Calculated properties

a-In-Ga-O (cation ratio In:Ga = 1:5), Ga atom (bonded to 4 O; to 5 O without the defect; 3.45 Å from the defect) at an O vacancy with two H 4.0 and 5.8 Å away (charge +2; as one H on metal and a hydroxyl; the missing O was bonded to 3 Ga; the metals nearest to the vacant site are Ga at 2.1 Å, Ga at 2.2 Å, Ga at 2.6 Å, Ga at 2.8 Å and Ga at 3.0 Å)
functional: LAK on r2SCAN geometries
remark: such values missed their lab check; a learned potential made the glass; includes a lasting rearrangement of the glass
nuclear quadrupole coupling constant C_Q of ⁷¹Ga: -19.7 MHz

amorphous In-Ga oxide (In:Ga = 1:2), Ga atom (bonded to 4 O at 1.81 to 1.95 Å), defect-free, quenched sample 6
functional: LAK on r2SCAN geometries
remark: such values missed their lab check; a learned potential made the glass
nuclear quadrupole coupling constant C_Q of ⁷¹Ga: -22.8 MHz